DFT results

[HSE06 (relaxed in HSE06)] single O2 molecule in an interstitial position in amorphous 1:1 Ga-Zn oxide, void-edge site that at charge 0 holds end-on triplet O2, distal O not bonded to a metal, proximal O 2.39 Å from Zn, E_F at the conduction band bottom, measured against gas-phase O2 (remark: a learned potential made the glass; not checked against measurements, and a related check on crystals missed; without dispersion; one site in one model): formation energy (charge 0) = 1.50 eV, formation energy (charge -1) = 0.51 eV, formation energy (charge -2) = -0.71 eV
[HISS] O vacancy near the amorphous HfO2/amorphous In2O3 interface, 1.6 Å deep in amorphous In2O3 measured from interface 2, site bonded to 4 In atoms, Fermi level at its own VBM, O2 molecules as reservoir (remark: one site in one model; not checked against measurements): formation energy (charge 0) = 4.38 eV
[RPBE//rev-vdW-DF2] AlI2 adsorbed on the Al/Ir termination of IrAl(110) (remark: the same calculation in rev-vdW-DF2 missed its lab check; some starts fell apart, so it may be short-lived): formation energy (against Al(s), HI(g) and H2(g)) = -3.41 eV
[rev-vdW-DF2] CF3C(O)2CHC(O)CF2O/Cu(111) (remark: this method missed its lab check): formation energy (against H2O(g), CH4(g), HF(g) and H2(g)) = 10.26 eV